First-principles data

| compound | symmetry | case | theory | remark | bond length d of the most stretched Co–Co pair at a tensile strain of 57.5% [Å] | bond length d of the most stretched Co–Co pair at a tensile strain of 60% [Å] | bond length d of the most stretched Co–Co pair at a tensile strain of 62.5% [Å] | bond length d of the most stretched Co–Co pair at a tensile strain of 65% [Å] | bond length d of the most stretched Co–Co pair at a tensile strain of 67.5% [Å] | bond length d of the most stretched Co–Co pair at a tensile strain of 70% [Å] |
|---|---|---|---|---|---|---|---|---|---|---|
| cobalt aluminide | #221 | stretched along [100], otherwise unconstrained | r2SCAN | run without spin, though a magnetic state lies lower at the highest stress; past the first instability in r2SCAN | 4.441 | 4.512 | 4.582 | 4.653 | 4.723 | 4.794 |